DFT results

Within r²SCAN+D3(BJ), a two-dimensional crystal of As2Se3 [C2/m] (2 layers thick) is found to have an electron affinity (EA) of 4.4 eV.
the (11-20) CdZnSSe surface [P3m1] (slab thickness = 8.2 Å) was studied in LDA, where its electron affinity (EA) equals 4.3 eV.
Within HSE06, a two-dimensional crystal of Hf3SnSe2S6 is found to have an electron affinity (EA) of 6.1 eV.
Within PBE, the (010) GeSiO4 surface [Cmmm] (slab thickness = 15.3 Å) is found to have an electron affinity (EA) of 5.3 eV.
Within PBEsol, a (110)-cut slab of SiO2 (t ≈ 11 Å, outermost O atoms replaced with Se) is found to have an electron affinity (EA) of 4.0 eV.
A sheet of hexagonal GeSb2Te4 [R-3m] (2 layers) was studied in HSE06, where its electron affinity (EA) equals 4.1 eV.
Within rev-vdW-DF2, a two-dimensional crystal of GeSb2Se4 (remark: doubtful) is found to have an electron affinity (EA) of 5.0 eV.
Within r²SCAN+D4, the (100) ThSiO4 surface [I41/amd] (slab thickness = 10.7 Å) is found to have an electron affinity (EA) of 2.2 eV.